First-principles data

Crystal & Space group & Theory & Volume per atom [Å³ per atom] \\
\hline
Mg3 Os1 Sm2 & P4/mmm & DFT (r2SCAN) & 24.6 \\